crystal  case  functional  remark  infrared intensity per cell for polarization perpendicular to the surface [km/mol]
α-cristobalite SiO2(101) slab bearing 4.9 single silanols (≡Si-OH) per square nanometer of surface  band of the rock of CH3 bonded to C (mixed with the C-C stretch of CH3 bonded to C; the 3rd highest in wavenumber of 5 such; 6 modes per cell) at the reacting site after the step O-H* + Hf(OiPr)4 → O-Hf(OiPr)3* + iPrOH, cell area 1.6 nm²  GGA-PBEsol  not checked against measurements; another conformer than in r2SCAN+rVV10; the product may have lower forms  10